formula & case & method & remark & quadrupole coupling C_Q of ¹⁷O [MHz] \\
\hline
amorphous InGaZnO4 (cooled at 3 K/ps) & O atom (bonded to 2 Ga and 1 Zn; 2.71 Å from the defect) at interstitial H (charge -1; as H on metal; nearest metals Ga at 1.6 Å, In at 2.1 Å, Zn at 2.6 Å, Zn at 3.2 Å and Zn at 3.3 Å) & HSE06 on r²SCAN geometries & such values missed their lab check; a learned potential made the glass; usually not the lowest form at this charge; includes a lasting rearrangement of the glass & 5.37 \\